First-principles data

[r²SCAN] Ca3(BO3)2 in Pnnm: pressure derivative of the band gap = 48.8 meV/GPa, calculated volume deformation potential of the band gap aV = -4.95 eV, calculated change in the smallest direct energy gap per unit volumetric strain = -4.95 eV, bulk modulus (K) = 101 GPa
[r²SCAN] CaTiS3 in P1: pressure derivative of the band gap = -83.8 meV/GPa, calculated volume deformation potential of the band gap aV = 2.79 eV, calculated change in the smallest direct energy gap per unit volumetric strain = 2.71 eV, bulk modulus (K) = 33.3 GPa
[r²SCAN] K2PdS8O26 in P-1: pressure derivative of the band gap = 21.3 meV/GPa, calculated volume deformation potential of the band gap aV = -0.29 eV, calculated change in the smallest direct energy gap per unit volumetric strain = -0.30 eV, bulk modulus (K) = 13.5 GPa
[r²SCAN] Zn3Se2S in Cc: pressure derivative of the band gap = 63.9 meV/GPa, calculated volume deformation potential of the band gap aV = -4.43 eV, calculated change in the smallest direct energy gap per unit volumetric strain = -4.43 eV, bulk modulus (K) = 69.3 GPa
[r²SCAN] apatite-type NaSr3Y(PO4)3F in P-3: pressure derivative of the band gap = 73.6 meV/GPa, calculated volume deformation potential of the band gap aV = -6.03 eV, calculated change in the smallest direct energy gap per unit volumetric strain = -6.05 eV, bulk modulus (K) = 81.9 GPa
[r²SCAN] SrCaAl4O8 in Imm2: pressure derivative of the band gap = 57.1 meV/GPa, calculated volume deformation potential of the band gap aV = -5.49 eV, calculated change in the smallest direct energy gap per unit volumetric strain = -5.25 eV, bulk modulus (K) = 96.1 GPa
[r²SCAN] Ga3O3(PO4) in R3m: pressure derivative of the band gap = 60.6 meV/GPa, calculated volume deformation potential of the band gap aV = -10.4 eV, calculated change in the smallest direct energy gap per unit volumetric strain = -10.4 eV, bulk modulus (K) = 172 GPa
[r²SCAN] Mg4NF5 in C2/m: pressure derivative of the band gap = 42.5 meV/GPa, calculated volume deformation potential of the band gap aV = -2.74 eV, calculated change in the smallest direct energy gap per unit volumetric strain = -2.74 eV, bulk modulus (K) = 64.4 GPa
[r²SCAN] Ge3O4 in Pbam: pressure derivative of the band gap = -109 meV/GPa, calculated volume deformation potential of the band gap aV = 6.85 eV, calculated change in the smallest direct energy gap per unit volumetric strain = 5.56 eV, bulk modulus (K) = 62.7 GPa
[r²SCAN] CaAuScS3 in Cmcm: pressure derivative of the band gap = -19.2 meV/GPa, calculated volume deformation potential of the band gap aV = 0.89 eV, calculated change in the smallest direct energy gap per unit volumetric strain = 0.85 eV, bulk modulus (K) = 46.5 GPa
[r2SCAN+rVV10] C11H11N3O4 in P-1: pressure derivative of the band gap = -27.4 meV/GPa, calculated volume deformation potential of the band gap aV = 0.43 eV, calculated change in the smallest direct energy gap per unit volumetric strain = 0.30 eV, bulk modulus (K) = 15.8 GPa
[r2SCAN+U] YFeGe2O7 in C2/m: pressure derivative of the band gap = -4.1 meV/GPa, calculated volume deformation potential of the band gap aV = 0.43 eV, calculated change in the smallest direct energy gap per unit volumetric strain = 0.23 eV, logarithmic volume derivative of the magnetic moment = 0.04, bulk modulus (K) = 106 GPa